First-principles data

| compound | case | theory | remark | change in E_ads with respect to the pristine surface (positive = less strongly bound) [eV] |
|---|---|---|---|---|
| ScCp3 adsorbed on Al/Sc-terminated Al3Sc(111) precovered with 10.3 Sc per nm² | in-plane cell area 2.03 nm² | r2SCAN+rVV10//rev-vdW-DF2 | the same calculation in rev-vdW-DF2 missed its lab check on clean surfaces; may include the slab's own magnetism; an adsorbed state may be short-lived; it may split as it lands; it binds differently on the clean surface | -2.76 |
| SiH3SiH2SiH2 adsorbate on the Ni/Si-terminated NiSi(111) surface carrying 1.9 C2H5C5H4 per nm² | in-plane cell area 1.54 nm² | rev-vdW-DF2 | this method missed its lab check on clean surfaces; the clean surface's cell may differ in width | 0.00 |
| SiH3N(CH3)2/CoSi2(111) (Si-terminated) with 4.0 Cp/nm² preadsorbed | in-plane cell area 1.49 nm² | optB88-vdW//rev-vdW-DF2 | the same calculation in rev-vdW-DF2 missed its lab check on clean surfaces; an adsorbed state may be short-lived; the layer has a lower arrangement that the search missed; the clean surface's cell may differ in width; it binds differently on the clean surface | 0.34 |
| CH2 adsorbed on Mo(110) precovered with 1.1 PhMe per nm² | in-plane cell area 1.75 nm² | rev-vdW-DF2 | this method missed its lab check on clean surfaces; the clean surface's cell may differ in width | -0.01 |
| Ti(CH3CH(CH3)O)4 adsorbed on Si-terminated C54-TiSi2(111) precovered with 4.4 I per nm² | 1.82 nm² cell | RPBE//rev-vdW-DF2 | the same calculation in rev-vdW-DF2 missed its lab check on clean surfaces; it binds differently on the clean surface | 0.06 |
| HI on Ru(0001) with 5.9 preadsorbed C2H5 per nm² | in-plane cell area 1.02 nm² | rev-vdW-DF2 | this method missed its lab check on clean surfaces; an adsorbed state may be short-lived; it binds differently on the clean surface | 0.52 |
| CH3CH(CH3)OH(ads) on Rh(111) with an initial acetylacetonate coverage of 1.9 per nm² | 1.57 nm² cell, acac: acetylacetonate | r2SCAN+rVV10//rev-vdW-DF2 | the same calculation in rev-vdW-DF2 missed its lab check on clean surfaces; the slab's lower magnetic state isn't used; the clean surface's cell may differ in width | -0.30 |
| CHOH(ads) on Ir(211) at a preadsorbed hfac coverage of 1.6 nm⁻² | 1.82 nm² cell, hfac: hexafluoroacetylacetonate | RPBE//rev-vdW-DF2 | the same calculation in rev-vdW-DF2 missed its lab check on clean surfaces; the clean surface's cell may differ in width | -0.02 |
| SiH3* on Si-terminated IrSi(011) (b < a < c) at a preadsorbed Si coverage of 15.3 nm⁻² | in-plane cell area 1.57 nm² | rev-vdW-DF2 | this method missed its lab check on clean surfaces; an adsorbed state may be short-lived; the layer is metastable | 0.50 |
| Cu(acac)2 adsorbed on Al-terminated θ-CuAl2(001) precovered with 15.9 Al per nm² | 1.83 nm² cell, acac: acetylacetonate | optB88-vdW//rev-vdW-DF2 | the same calculation in rev-vdW-DF2 missed its lab check on clean surfaces; a bond is so stretched that an adsorbate may be little more than its pieces; an adsorbed state may be short-lived; it may split as it lands; the surface itself rearranges; the clean surface was searched harder than the layer | 0.43 |
| SiH2I2 adsorbed on Si-terminated PtSi(011) (axes b < a < c) with 6.3 I per nm² adsorbed beforehand | in-plane cell area 1.58 nm² | RPBE//rev-vdW-DF2 | the same calculation in rev-vdW-DF2 missed its lab check on clean surfaces; the surface itself rearranges; it binds differently on the clean surface | 0.05 |
| atomic H adsorbed on Al-terminated RuAl(100) precovered with 2.5 acac per nm² | 1.61 nm² cell, acac: acetylacetonate | RPBE//rev-vdW-DF2 | the same calculation in rev-vdW-DF2 missed its lab check on clean surfaces; the clean surface's cell may differ in width | -0.11 |
| Co(CO)3(NO) on Co/Si-terminated CoSi(100) in the presence of preadsorbed iodine (4.3 × 10¹⁴ atoms/cm²) | in-plane cell area 1.17 nm² | rev-vdW-DF2 | this method missed its lab check on clean surfaces; the surface itself rearranges; an adsorbed state may be short-lived; a pose with a barely broken bond is lower; it may split as it lands | 0.19 |
| H2 on Ru/Si-terminated RuSi(110) (CsCl type) with 14.4 Si/nm² precoverage | in-plane cell area 0.97 nm² | RPBE//rev-vdW-DF2 | the same calculation in rev-vdW-DF2 missed its lab check on clean surfaces; it binds differently on the clean surface | 0.15 |
| SiH3 on Si-terminated tetragonal WSi2(112) with 14.5 preadsorbed O atoms per nm² | in-plane cell area 1.24 nm² | rev-vdW-DF2 | this method missed its lab check on clean surfaces; the surface itself rearranges; an adsorbed state may be short-lived; the layer has a lower arrangement that the search missed; may include a further rebuilding of the surface | 0.87 |
| SiH3SiH2 adsorbed on the Si-terminated (10-12) face of NbSi2 after preadsorption of 7.8 CH3 species per nm² | in-plane cell area 1.53 nm² | RPBE//rev-vdW-DF2 | the same calculation in rev-vdW-DF2 missed its lab check on clean surfaces; the surface itself rearranges; the layer rearranges into a higher form than its reference, and a lower one may exist; an adsorbed state may be short-lived; may include a further rebuilding of the surface; the clean surface was searched harder than the layer | 1.18 |